First-principles data

| Formula | Theory | Remark | Energy of formation from Ti(s), CH4(g), NH3(g), HCl(g) and H2(g) [eV] |
|---|---|---|---|
| TiH(N(CH3)2)2Cl adsorbed on Al-terminated γ-TiAl(110) | r²SCAN+rVV10//rev-vdW-DF2 | the same calculation in rev-vdW-DF2 missed its lab check; the slab's lower magnetic state isn't used | -1.06 |